Crystal & Space group & Method & Remark & Magnetic moment [μB per atom] \\
\hline
LaLiSiS4 & #40 & HSEsol & - & 0.00 \\
Fe2O(SO4)2(OH)·H2O & #1 & r²SCAN+U & - & 0.00 \\
ErPt3 & Pm-3m & PBE & 4f moments left out & 0.00 \\
Sn2Cs2IBr5 & #26 & r²SCAN+rVV10 & - & 0.00 \\